compound; symmetry; case; theory; remark; a_iso(²⁷Al) [MHz]; ²⁷Al dipolar hyperfine coupling b (A∥ = a_iso + 2b) [MHz]
α-Al2O3; R-3c, #167; (C_Al–Ge_Al) defect complex, charge -1, spin 1/2, about C3 symmetry, nucleus: Al with 6 O at 1.84 to 2.00 Å, 4.4 Å from the atom with the most spin, mean of 3 alike; PBEsol on HSE06 geometries; "this charge is never the stable one; the isotropic part lacks core polarization"; 9.56; 0.61